Calculated properties

At the transition-state theory with Eckart tunneling on PW6B95-D3(BJ)//ωB97X-D3(BJ) level, the gas-phase silylation ScCp2Cl + SiH4 → Sc(SiH3)Cp2 + HCl (remark: not checked against measurements) shows a log₁₀ of the rate coefficient in cm³ molecule⁻¹ s⁻¹ at 100 °C in the high-pressure limit of -36.6, a log₁₀ of the rate coefficient in cm³ molecule⁻¹ s⁻¹ at 200 °C in the high-pressure limit of -30.9, a log₁₀ of the rate coefficient in cm³ molecule⁻¹ s⁻¹ at 300 °C in the high-pressure limit of -27.5 and a log₁₀ of the rate coefficient in cm³ molecule⁻¹ s⁻¹ at 400 °C in the high-pressure limit of -25.2.
At the LAK on r²SCAN geometries level, a Zn atom (bonded to 4 O; 3.62 Å from the defect) at an O vacancy holding one H (charge -1; as H on metal; the missing O was bonded to 2 In and 2 Zn; nearest metals Zn at 2.0 Å, In at 2.1 Å, In at 2.3 Å, Zn at 2.4 Å and Ga at 2.7 Å) in amorphous In-Ga-Zn oxide (In:Ga:Zn = 2:1:2) (remark: such values missed their lab check; a learned potential made the glass; it may ionize in a larger cell; metals trap two of the electrons, and in HSE06 such forms are almost never as stable as charge +1; the sign means little, as η is near 1) shows a zinc-67 quadrupolar coupling C_Q of 29.3 MHz.
According to transition-state theory on r²SCAN+rVV10, the reaction O-H* + Mo(MeCp)(CO)2(NO) → O-Mo(CO)2(NO)* + MeCpH (Mo(MeCp)(CO)2(NO) = dicarbonyl(methylcyclopentadienyl)(nitrosyl)molybdenum) on a-SiO₂ slab with 4.1 surface OH per nm² (1.45 nm² cell, gas at 10 Pa) (remark: this method missed its lab check on sticking probabilities; one patch of a glass that a learned potential made; the slab has a lower form) has a log10 of the net rate per site in s⁻¹ at 150 °C, ignoring competing reactions of -9.2, a log10 of the net rate per site in s⁻¹ at 250 °C, ignoring competing reactions of -7.7, a log10 of the net rate per site in s⁻¹ at 350 °C, ignoring competing reactions of -6.6 and a log10 of the net rate per site in s⁻¹ at 450 °C, ignoring competing reactions of -5.8.
According to HSE06, substitutional Ru on the W site (RuW) in WO₃ (P2₁/c) has a nearest-neighbor Ru-O distance (charge state +2) of 1.68 Å, a Δr(Ru) from the lattice site, q = +2 of 0.13 Å, a nearest-neighbor Ru-O distance (charge state +1) of 1.67 Å, a Δr(Ru) from the lattice site, q = +1 of 0.07 Å, a nearest-neighbor Ru-O distance (charge state 0) of 1.70 Å and a Δr(Ru) from the lattice site, q = 0 of 0.11 Å.
At the ωB97M-V//ωB97X-D3(BJ) level, gaseous Hf(OMe)4(NCMe) (name: (acetonitrile)tetramethoxohafnium) shows a r_rms (added-electron orbital, anion at its optimized geometry) of 1.9 Å.
At the B3LYP-D4/C-PCM level, the transition state in the aqueous cleavage of the Hf-O bond of Hf(OH)3-OTi(OH)3 (a cluster model of doped or mixed HfO2) by acid hydrolysis with H3O⁺ (3 further explicit waters, etchant at 1 mol/L, hydrolysis; at this point: Hf-O breaks) shows a length of the Hf–O bond to the leaving group of 3.226 Å and a modulus of the imaginary frequency ωi of 95 cm^-1.
At the LDA level, polar orthorhombic (Pca2_1) HfO₂, Y on 3.12% of cation sites, Gd on 3.12% of cation sites, compensating O vacancies on 1.56% of O sites (stress-free, one quasi-random Hf30YGdO63 cell, uniform polarization reversal with oxygen crossing the cation planes, through Pbcm) (remark: not checked against measurements) shows a ferroelectric switching barrier of 159.8 meV per formula unit, an energy of the switched state referenced to the as-built state, dopants staying on the same sites of 2.8 meV per formula unit and a c-axis spontaneous polarization, half the polarization change on switching of 66.8 μC/cm2.
At the r²SCAN level, oxygen interstitial defect in a-In-Ga-O, In/Ga = 1/5 (at a site where it rests at charge 0 as a peroxide ion, with O bonded to Ga at 1.94 Å, Ga at 1.95 Å, and O bonded to Ga at 1.94 Å, Fermi level at the conduction band minimum, against ½O2) (remark: a learned potential made the glass; not checked against measurements, and a related check on crystals missed; a single hole may be bound too weakly; one site in one model) shows a defect formation energy, q = -1 of 0.24 eV.
According to a collision-limit estimate on r²SCAN-D4//PBE0-D3(BJ), the gas-phase reaction Rh(iPr-amd)(cod) → Rh(cod) + iPr-amd (cod: 1,5-cyclooctadiene, iPr-amd: N,N'-diisopropylacetamidinato) (remark: not checked against measurements) has an upper-limit estimate of log10(k∞ / s⁻¹) at T = 200 °C of -19.4, an upper-limit estimate of log10(k∞ / s⁻¹) at T = 300 °C of -12.2 and an upper-limit estimate of log10(k∞ / s⁻¹) at T = 400 °C of -7.2.
According to transition-state theory on HSE06-D3(BJ)//r²SCAN+rVV10, the reaction [C5H7O2]* + Hf(NO3)4 → NO3* + [C5H7O2]Hf(NO3)3 at a full inhibitor layer of acetylacetone (enol) (bound by Hacac + NH2* → C5H7O2* + NH3; 3.4 per nm²), less one molecule per cell, on amorphous Si₃N₄ surface with 4.3 NH₂ nm⁻² and 4.3 NH nm⁻² (1.16 nm² cell, gas at 10 Pa) (remark: not checked against measurements; from a constrained structure, not a true saddle; its edge-sharing tetrahedra may be unusually reactive; one patch of a glass that a learned potential made; the slab has a lower form; with estimated vibrations) has a log10 of the rate constant from the adsorbed state in s⁻¹ at 250 °C of -15.0.
According to harmonic transition-state theory on rev-vdW-DF2, the bond scission of adsorbed Ti(CH₂)(CH₃) that gives Ti(CH₃)* and CH₂* on the Al-terminated (110) surface of Al₃Ti (remark: this method missed its lab check on barriers; the saddle has no imaginary mode on a rigid slab) has a log10 of the forward rate constant in s⁻¹ at 200 °C of 3.7, a log10 of the forward rate constant in s⁻¹ at 300 °C of 5.6, a log10 of the forward rate constant in s⁻¹ at 400 °C of 6.9 and a log10 of the site-normalized backward rate constant in s⁻¹ at unit coverages, 300 °C of 10.0.
At the RPBE level, substitutional Cl on the Si site (ClSi) in TaSi₂ (P6₂22) (remark: not checked against measurements) shows a formation energy above that of the most favorable Cl site, at the Ta-rich extreme where the formation energy of a native defect falls to zero of 0.00 eV, a formation energy above that of the most favorable Cl site, at the Si-rich extreme where the formation energy of a native defect falls to zero of 1.22 eV and a formation energy above that of the most favorable Cl site, for chemical potentials at the middle of their allowed range of 0.00 eV.
At the RPBE + Boltzmann transport with electron-phonon scattering level, beta-WB (axes c < a < b) (remark: the same calculation in r2SCAN missed its lab check on Hall coefficients for a constant mean free path) shows a normal Hall coefficient at 295 K (low field along a, negative for n-type conduction) of -0.827 ×10⁻¹⁰ m³/C, an ordinary Hall coefficient for B ∥ b and ωcτ ≪ 1 at 295 K (RH < 0 for electrons) of -0.853 ×10⁻¹⁰ m³/C, an ordinary Hall resistivity per unit field ρH/B at 295 K for weak B along c (negative for electron-like conduction) of -1.93 ×10⁻¹⁰ m³/C, an ordinary ⟨RH⟩ (295 K, B → 0, orientation average) of -1.20 ×10⁻¹⁰ m³/C and a μ_Hall (295 K, e-ph scattering only, from direction-averaged quantities) of 8.2 cm2/V·s.
According to ωB97M-V//PBE0-D3(BJ), the gas-phase reaction Hf(NMe2)3(Me-amd) → Hf(NMe2)2(Me-amd) + NMe2 (Me-amd: N,N'-dimethylacetamidinato) (remark: not checked against measurements) has a BDE at 298 K of 391.6 kJ mol⁻¹, a ΔG_rxn at 298 K and 1 bar of 331 kJ mol⁻¹, a ΔG_rxn at 500 K and 1 bar of 289 kJ mol⁻¹ and a ΔG_rxn at 700 K and 1 bar of 249 kJ mol⁻¹.
At the HSE06 ΔSCF on r²SCAN geometries level, the metal atom (of those within 4 Å) whose 1s level changes most at interstitial H (charge +1) in amorphous InGaZnO_x (In/Ga/Zn molar ratio 10/1/1) (remark: not checked against measurements; a learned potential made the glass; without the cell's charged background, about 0.2 eV higher per unit of positive charge; some sites aren't minima in HSE06; some sites include a lasting rearrangement of the glass) shows an In 3d XPS binding-energy shift from the element's average in the defect-free film (mean over 10 In-occupied sites) of 0.19 eV, an In 3d CLS (min. of 10 In sites, site BE minus average In BE in the defect-free film) of -0.31 eV, an In 3d core-level binding energy shift relative to the In average in the defect-free film (maximum over 10 sites where the atom is In) of 0.62 eV, an In 3d core-level shift (CLS) averaged over the 3 sites with 5 O as bonded neighbours and referenced to the mean In binding energy in the defect-free film of 0.36 eV and an In 3d core-level shift (CLS) averaged over the 6 sites with 6 O as bonded neighbours and referenced to the mean In binding energy in the defect-free film of 0.09 eV.
At the r²SCAN level, an O atom (bonded to 2 In and 3 Zn; to 2 In and 2 Zn without the defect; 3.80 Å from the defect) at an O vacancy (charge +2; the missing O was bonded to 1 In, 1 Ga and 2 Zn; nearest metals In at 2.3 Å, Zn at 2.4 Å, Zn at 2.5 Å, Ga at 2.8 Å and Zn at 3.4 Å) in amorphous InGaZnO4 of low density (5.24 g/cm³) (remark: not checked against measurements; a learned potential made the glass; without the cell's charged background, about 0.2 eV higher per unit of positive charge; with the core hole its sign may differ) shows an initial-state O 1s core-level shift (CLS) from the mean O binding energy in the defect-free film of 0.25 eV and a defect-induced initial-state shift in the O 1s binding energy of the same atom of 0.14 eV.